First-principles data

With r2SCAN meta-GGA, we obtain for Ti8NbMo2 (C2/m, monoclinic) a largest spin moment within a sphere of 0.50 μB. With r2SCAN+U, we obtain for SrBiCoRuO6 (Pc) a largest spin moment within a sphere of 2.59 μB, a mean spin splitting in the top 1 eV of filled states of 0.027 eV, a mean spin splitting in the bottom 1 eV of empty states of 0.016 eV and a best other order less best altermagnet of 5.9 meV per magnetic atom.